Computed values

CaYRu4 (space group F-43m); r2SCAN; formation energy -0.10 eV/atom
Ti₂Co (space group I4/mmm); r2SCAN; formation energy -0.26 eV/atom
AuSnIrS₃ (space group Cmcm); r2SCAN; formation energy -0.37 eV/atom
Ca2Pd6Si3 (space group P-62m); r2SCAN; formation energy -0.73 eV/atom